Q: What does SCAN+rVV10 give for RbSe4TlY2 (space group P-6m2)?
A: The electron effective mass is 0.70 m_e.

Task: estimate the r2SCAN result for Cs4Cd2SeS3 (space group Cm).
Answer: electron effective mass 0.30 m_e

Task: estimate the PBEsol result for ordered Na0.5Li1.5SrSe2 (space group Cm).
Answer: electron effective mass 0.24 m_e

Q: What does HSE06 give for aluminum niobate (space group I-4m2) (initial space group I-4m2) (remark: doubtful)?
A: The electron effective mass is 0.56 m_e.

Task: estimate the PBEsol result for HfMg4O8Sn (space group F-43m).
Answer: electron effective mass 0.32 m_e

Q: What does PBEsol give for K2PbSnSb2 (space group P3m1) (remark: doubtful: the gap is so narrow that the bands may be inverted)?
A: The electron effective mass is 0.23 m_e.

Q: What does HISS+SOC give for ordered ZnSe0.25Te0.75 (space group I-42m)?
A: The electron effective mass is 0.13 m_e.

Task: estimate the LDA result for In2LaS6Y (space group Pmn21) (remark: doubtful).
Answer: electron effective mass 0.64 m_e

Task: estimate the OFR2 result for ordered Cd0.25Zn0.75Se0.75Te0.25 (space group Cm).
Answer: electron effective mass 0.10 m_e

Q: What does r2SCAN give for Al2Ga4InN7 (space group R3m)?
A: The electron effective mass is 0.32 m_e.

Q: What does SOGGA give for GeK2MoN4 (space group I-4)?
A: The electron effective mass is 1.12 m_e.

Task: estimate the r2SCAN result for Ag2CdSnS2Se2 (space group Fmm2).
Answer: electron effective mass 0.08 m_e

Q: What does LDA give for Cs4FI3 (space group Pm-3m)?
A: The electron effective mass is 0.35 m_e.

Task: estimate the PBEsol result for F6PdSr (space group R-3m) (remark: doubtful).
Answer: electron effective mass 1.44 m_e

Q: What does r2SCAN+D3(BJ) give for H4NNaS4W (space group I-4)?
A: The electron effective mass is 0.86 m_e.

Q: What does r2SCAN give for RbTlI2O6 (space group Pm)?
A: The electron effective mass is 0.51 m_e.

Q: What does HISS give for InGa2AlSb3As (space group P1)?
A: The electron effective mass is 0.14 m_e.

Task: estimate the HISS result for LaGaTe2 (space group Pmc21).
Answer: electron effective mass 0.55 m_e

Task: estimate the r2SCAN+rVV10 result for Sn3TeSe5 (space group R3) (remark: doubtful: it relaxed to a cell whose proportions differ from the given one's by over 8%).
Answer: electron effective mass 0.29 m_e

Task: estimate the r2SCAN result for Ba4OSe3 (space group R-3m).
Answer: electron effective mass 0.44 m_e

Q: What does r2SCAN give for Cl6CsFr2I3 (space group C2/m)?
A: The electron effective mass is 0.96 m_e.

Q: What does r2SCAN give for AlKS2 (space group C2/c)?
A: The electron effective mass is 0.35 m_e.

Q: What does PBEsol give for F6GaRb3 (space group P-1)?
A: The electron effective mass is 0.49 m_e.

Task: estimate the SCAN+rVV10 result for Nb3O10V (space group Pm).
Answer: electron effective mass 1.23 m_e